DFT (PBEsol) run on TiRu2Al (P4/mmm) finished: ab-plane ρ × λ = 10.84 10⁻¹⁶ Ω m², c-axis resistivity–mean free path product = 7.556 10⁻¹⁶ Ω m²